Calculated properties

Crystal  System  Functional  Remark  Reaction energy of the ligand's uptake [eV]
clean CoO(100) slab  reaction CoCl2* + PMe3(g) → CoCl2(PMe3)* at a top Co atom (originally bonded to 5 O), 1.42 nm² surface cell  r2SCAN+rVV10  not checked against measurements; includes a rearrangement of the surface  -1.46
CuCl(110)  reaction Cu* + Cl* + HI(g) → CuI* + HCl(g) at a top Cu atom (originally bonded to 3 Cl), 1.60 nm² cell  r2SCAN+rVV10  not checked against measurements; the whole slab distorted, so it may not be the real surface  -0.56
HfF$_{4}$ surface with (100) orientation  reaction Hf(tfac)* + F* + Htfac(g) → Hf(tfac)2* + HF(g) (tfac = trifluoroacetylacetonate) at a top Hf atom (originally bonded to 6 F), 1.52 nm² surface cell  r2SCAN+rVV10  not checked against measurements; a state may be metastable  -0.08
SnF4(001)  reaction SnI3* + F* + SiI4(g) → SnI4* + SiFI3(g) at a top Sn atom (originally bonded to 6 F), 1.65 nm² cell  r2SCAN+rVV10  not checked against measurements; a state may be metastable  -0.64
β-PbF$_{2}$ (111) surface  reaction PbI* + F* + SiI4(g) → PbI2* + SiFI3(g) at a top Pb atom (originally bonded to 7 F), 1.35 nm² surface cell  r2SCAN+rVV10  not checked against measurements; may include a rearrangement of the surface  -1.11
LaCl3(10-10)  reaction La(tfac)2* + Cl* + Htfac(g) → La(tfac)3* + HCl(g) (tfac = trifluoroacetylacetonate) at a top La atom (originally bonded to 8 Cl), 1.96 nm² cell  r2SCAN+rVV10  not checked against measurements  0.19
CaF$_{2}$ surface with (111) orientation  reaction Ca(OCH3)* + F* + Si(CH3)3(OCH3)(g) → Ca(OCH3)2* + SiF(CH3)3(g) at a top Ca atom (originally bonded to 7 F), 1.52 nm² surface cell  ωB97M-V//r2SCAN+rVV10  not checked against measurements  0.27
(01$\bar{1}$2) face of α-AlF$_{3}$ after addition of one AlF$_{3}$ formula unit  reaction Al* + PEt3(g) → Al(PEt3)* at the added Al atom (originally bonded to 5 F), 1.92 nm² surface cell  rev-vdW-DF2//r2SCAN+rVV10  not checked against measurements; a state may be metastable  -1.09